- tetragonal GeSiC (space group #119), (100) slab, 10.0 Å film: DFT-PBEsol density of states within about 0.2 eV of the Fermi level 0.153 states/eV per atom
- HfIrGe (space group P63mc): DFT-PBEsol density of states within about 0.4 eV of the Fermi level 0.590 states/eV per atom
- rhombohedral Cu$_{2}$SnCl$_{6}$ (space group #146), iodine incorporated on the chlorine sublattice ($\mathrm{I_{Cl}}$) (site 2 of 2), 1 in 24: DD-r2SCANH calculated gap between filled and empty levels 2.732 eV
- W2Mo3S2Se8 (space group Cm), sheet, 2 layers: HSE12s calculated smallest direct gap 1.787 eV, hole mass (harmonic mean over directions) 1.119 m_e